Simulation summary

substitutional chlorine impurity (Cl_O) in an amorphous oxide of In and Ga in the atomic ratio 1:2, charge +1, as a chloride ion, with Cl bonded to Ga at 2.30 Å, Ga at 2.64 Å by DFT (r2SCAN) (remark: a learned potential made the glass) -> highest harmonic LVM wavenumber of the defect in a rigid host 292 cm-1, Bader partial charge on that chlorine -0.63 e
Si + Pb system (two neutral atoms in free space), lowest-energy electronic solution found, head-on encounter, energy as ECM by scalar-relativistic ωB97M-V (remark: not checked against measurements) -> minimum interatomic separation R_min in a collision at 300 eV 0.835 Å, minimum interatomic separation R_min in a collision at 1000 eV 0.592 Å, minimum interatomic separation R_min in a collision at 3000 eV 0.4114 Å
beta-Si3N4 in P63/m, Ti on Si's site, charge -2, spin 1, about Cs symmetry, nucleus: Ti with 5 N at 1.96 to 2.67 Å, part of the defect and with the most spin by PBEsol on HSE06 geometries (remark: transition-metal guests' couplings missed their lab check; the orbital term is left out, and may be large) -> axial component of the ⁴⁷Ti hyperfine tensor, (A∥ − a_iso)/2 3.71 MHz
Pca2₁ Hf0.5Zr0.5O2 with 25% Ti on the cation sites, stress-free, one Hf12Zr12Ti8O64 SQS, homogeneous ferroelectric reversal along the tetragonal-mediated path by r²SCAN+rVV10 (remark: this method missed its lab check; the tetragonal structure is no minimum here, so the path may pass by others; real films switch at far lower fields) -> homogeneous-switching coercive field from the path's steepest slope, forward 11.4 MV/cm, Ec (intrinsic, max. path slope, backward) 8.6 MV/cm
amorphous phase of InGaZnO4 (3 K/ps quench), O atom (bonded to 1 In, 2 Ga and 1 Zn; 4.00 Å from the defect) at interstitial H (charge -1; as a hydroxyl; nearest metals Zn at 2.2 Å, In at 2.6 Å, Ga at 2.6 Å, In at 2.7 Å and In at 2.8 Å) by DFT (r2SCAN) (remark: not checked against measurements; a learned potential made the glass; metals trap two of the electrons, and in HSE06 such forms are almost never as stable as charge +1; includes a lasting rearrangement of the glass; without the cell's charged background, about 0.2 eV higher per unit of positive charge; with the core hole its sign may differ) -> initial-state O 1s core-level binding energy shift relative to the O average in the defect-free film 0.16 eV, O 1s BE shift (initial state only, same atom, defective minus pristine) 0.05 eV
dried non-crystalline SiO2 with strained, surface-exposed Si and free OH at an areal density of 1.4 nm⁻², surface Si atom (bonded to 4 O, and to O of the adsorbate; 1.5 Å below the adsorbate-free surface's top heavy atom) beside intact adsorbed EtCOOH, 0.69 nm⁻² coverage by r²SCAN ΔSCF on r²SCAN+rVV10 geometries (remark: its lab check passed, but had no case like this; one small patch, and a learned potential made the glass; the surface is metastable, as it has a lower form; at best metastable, as a reacted form is lower) -> Si 2p3/2 binding energy (referenced to the vacuum level of the adsorbate-free surface, calibrated to one measured line) 109.61 eV, EB(Si 2p3/2) − EB(substrate Si 2p3/2) 0.80 eV, initial-state contribution to the substrate-referenced silicon 2p3/2 binding-energy shift 1.00 eV, screening component of the substrate-referenced silicon 2p3/2 binding-energy shift -0.20 eV
a-In-Ga-O (cation ratio In:Ga = 1:1), In atom (bonded to 5 O; 2.07 Å from the defect) at an O vacancy (charge +2; the missing O was bonded to 1 In and 2 Ga; nearest metals Ga at 1.7 Å, Ga at 1.8 Å, In at 2.1 Å, Ga at 3.0 Å and Ga at 3.2 Å) by DFT (r2SCAN) (remark: not checked against measurements; a learned potential made the glass; without the cell's charged background, about 0.2 eV higher per unit of positive charge; with the core hole its sign may differ) -> initial-state In 1s core-level binding energy shift relative to the In average in the defect-free film -0.12 eV, In 1s BE shift (initial state only, same atom, defective minus pristine) 0.07 eV
O-covered Ir(111) (0.25 ML, fcc sites, 2×2), C atom (bonded to 3 H and N; C-N 1.46 Å) of intact adsorbed SiMe3(NMe2), 0.98 nm⁻² coverage by r²SCAN on r²SCAN+rVV10 geometries (remark: at best metastable, as a reacted form is lower) -> initial-state Bader charge of C (no core hole) 0.37 e, C Bader charge (core-hole state, incl. hole charge) -0.75 e, Bader electrons gained by the adsorbate upon core-hole creation (overestimates the charge transfer) 0.43
(111)-oriented silicon with H termination (1 H per surface Si), reaction Si-H* + ZrCl4 → Si-ZrCl3* + HCl (ligand exchange on a hydrogen-ended surface), cell area 1.15 nm² by HSE06-D3(BJ)//r²SCAN+rVV10 (remark: its k-points omit Γ, so the gap may be too wide) -> energy of the slab's lowest unoccupied state relative to the vacuum level after reaction and removal of any gas-phase product -3.55 eV
monoclinic HfO2, H-C pair (H(i)–C(O)), on O bonded to 3 Hf at 2.08 Å on average, magnetization 0 μB per cell at charge +3 and 1 μB per cell at charge +2, not the lowest-energy form at charge +2 by hybrid DFT (HSE06) (remark: it has rearranged away from the named sites; one charge is never the lowest (negative U); such energies were too low in their lab check) -> vertical excitation energy from the defect level to the CBM, initial charge state +2 2.33 eV
S at the Rh(111)/N-terminated wurtzite AlN(000-1) coincidence interface, 1 solute per 0.75 nm², 4:3 surface unit cell match, twist angle 30°, AlN strain -0.1% and -0.1% by DFT (r2SCAN) (remark: this method missed its lab check; an idealized interface, with no sites tried inside the AlN) -> Rice-Wang ΔW_sep per solute, solute retained on the cleaved Rh surface (< 0 embrittling) -1.75 eV, change in work of separation per unit area (solute on the Rh fracture surface) -0.37 J m⁻²
ScSi in Cmcm, Si randomly substituted for Sc, 6.2 defects per 100 lattice sites, i.e. 12% of the Sc sublattice, static lattice, directionally averaged by PBEsol + Kubo-Greenwood (remark: not checked against measurements; many defects may have changed form on relaxing) -> ρ0 99.2 micro-ohm cm, residual electrical resistivity normalized by defect concentration 16 μΩ cm per % of sites
monoclinic HfO2(001) film with TaN(001) top and bottom electrodes, model's 20 O atoms bonded to two Hf and one Ta in the monoclinic HfO2(001) in a stack by PBEsol on r²SCAN geometries (remark: atoms' shifts narrowly missed their lab check; one small model of the interface; the stack has a lower, rebuilt form; the shift's zero is unsure by a few tenths of an eV) -> average initial-state O 1s core-level shift relative to the mean binding energy 3–5.5 Å from the metal in monoclinic HfO2(001) -0.22 eV, O 1s ΔBE (initial state, minimum, ref. mean BE in m-HfO2(001) at 3–5.5 Å from the metal) -0.57 eV, upper end of the range of initial-state oxygen 1s XPS shifts from the mean peak position in monoclinic HfO2(001) at a distance of 3 to 5.5 Å from the metal 0.10 eV
zinc- and silicon-codoped wurtzite AlN, with 16.7% and 16.7% of cation sites occupied, respectively, (0001) layer biaxially strained by +2%, one quasi-random Al32Zn8Si8N48 structure, one polar domain by r²SCAN+rVV10 (remark: not checked against measurements) -> piezoelectric coefficient e33 1.55 C/m², piezoelectric coefficient e31 -0.38 C/m², piezoelectric coefficient e15 -0.18 C/m², effective e31 of a clamped film -0.85 C/m²
c-In2O3, As replacing In (AsIn), In site with S6 symmetry, charge state +2, free-carrier scattering neglected, defect concentration 1 × 10²⁰ cm⁻³ by PBEsol (partly with r²SCAN force constants) + T-matrix and Boltzmann transport (remark: the same calculation in r2SCAN missed its lab check on dopants that give free carriers; the defect's scattering is probably a little low) -> lattice thermal conductivity suppression (1 − κL/κL,0) at 300 K 7.9 %, added lattice thermal resistivity Δ(1/κL) at 300 K 6.7 m K/kW
HF on Al-terminated θ-CuAl2(001) by rev-vdW-DF2 (remark: this method missed its lab check on binding energies; some starts fell apart, so it may be short-lived) -> harmonic Gibbs free energy of adsorption at 10 Pa and 200 °C 0.75 eV, harmonic Gibbs free energy of adsorption at 10 Pa and 300 °C 0.95 eV, harmonic Gibbs free energy of adsorption at 10 Pa and 400 °C 1.14 eV
gas-phase dissociative electron attachment e⁻ + Ru(allyl)Cl(CO)3 → Ru(allyl)Cl(CO)2⁻ + CO by r²SCAN-D4//ωB97X-D3(BJ) (remark: not checked against measurements) -> minimum energy thermochemically required for the reaction at 0 K -0.46 eV
Cu3Au-type HfRh3, after r2SCAN structural relaxation by PBEsol + Boltzmann transport with a constant relaxation time (remark: the same calculation in r2SCAN missed its lab check on Hall coefficients for a constant mean free path) -> ordinary Hall effect (OHE) coefficient at 295 K (weak field, negative for electrons) 1.96 ×10⁻¹⁰ m³/C
the gas-phase reaction InMe2Cl + HF → InMeFCl + CH4 by ωB97M(2)//PBE0-D3(BJ) (remark: not checked against measurements) -> ΔH(298 K) of reaction -82.9 kJ/mol
gas-phase dissociation BH2(tBu)⁺ (rearranged) → BH(tBu) + H⁺ by ωB97M-V//ωB97X-D3(BJ) (remark: not checked against measurements) -> energy of dissociation at 0 K 8.85 eV
Co in P63/mmc, N interstitial at a basal ⟨a⟩ edge dislocation, b = 1/3⟨11-20⟩, line direction ⟨1-100⟩, slip plane (0001), one defect per 8.7 Å of dislocation line by RPBE -> shortest interatomic distance to N in the bulk crystal 1.86 Å, Lowdin charge of N, bulk -0.92 e, Hirshfeld magnetic moment of N in the bulk 0.01 Bohr magnetons
Ti(C2H5)F3* ⟶ Ti(C2H4)F3* + H* at the Al-terminated (110) facet of γ-phase TiAl by harmonic transition-state theory on r²SCAN+rVV10//rev-vdW-DF2 (remark: the same calculation in rev-vdW-DF2 missed its lab check on barriers; the barrier may be too low, as DFT didn't follow the whole path; the slab's lower magnetic state isn't used) -> log10(k1/s⁻¹), forward step, T = 200 °C 5.7, log10(k1/s⁻¹), forward step, T = 300 °C 7.0, log10(k1/s⁻¹), forward step, T = 400 °C 7.9, log10 kb (s⁻¹ per site, unit coverages) at 300 °C 8.4
beta-MoB, no grain boundaries, completely diffuse surface scattering, orientation average by RPBE + a Boltzmann size-effect model (remark: not checked against measurements; its bulk resistivity comes from a calculation that missed its lab check) -> line resistivity at 295 K (5 nm CD, aspect ratio 1) 29.6 micro-ohm cm, line resistivity at 295 K (10 nm CD, aspect ratio 1) 21.8 micro-ohm cm, line resistivity at 295 K (20 nm CD, aspect ratio 1) 17.9 micro-ohm cm, line resistivity at 295 K (50 nm CD, aspect ratio 1) 15.7 micro-ohm cm
gas-phase reaction Ir(thd)(C2H4)2 → Ir(C2H4)2 + thd, thd: 2,2,6,6-tetramethyl-3,5-heptanedionato by a collision-limit estimate on r²SCAN-D4//PBE0-D3(BJ) (remark: not checked against measurements) -> log10 of an upper bound on the high-pressure rate constant in s⁻¹ at 200 °C -19.4, log10 of an upper bound on the high-pressure rate constant in s⁻¹ at 300 °C -12.1, log10 of an upper bound on the high-pressure rate constant in s⁻¹ at 400 °C -7.0